First-principles data

At the r²SCAN on r²SCAN+rVV10 geometries level, a Pca2_1 Hf$_{0.5}$Zr$_{0.5}$O$_{2}$ (001) slab in vacuum (6 cation layers) (c polar axis, Hf and Zr ordered in alternate planes, 1×2 lateral cell, 2 pairs of OH⁻ (positive face) and H⁺ (negative face), 1 Be at Hf sites plus 1 O vacancy per 53 Å² cell, dopants in the innermost layers) (remark: not checked against measurements; the doped film is only metastable; includes a rearrangement of a face) shows a solution energy (taking up wurtzite BeO and giving off monoclinic HfO2) of 1.872 eV per Be. According to r²SCAN+rVV10, a Pca2_1 ZrO$_{2}$ (001) slab in vacuum (6 cation layers) (c polar, 53 Å² 1×2 cell, 2 × (OH⁻ on the P+ surface, H⁺ on the P− surface), 1 Be replacing Zr in the outermost cation layer at P+, 1 oxygen vacancy per cell) (remark: not checked against measurements; includes a lasting rearrangement of the host) has a solution energy (taking up wurtzite BeO and giving off monoclinic ZrO2) of 0.885 eV per Be.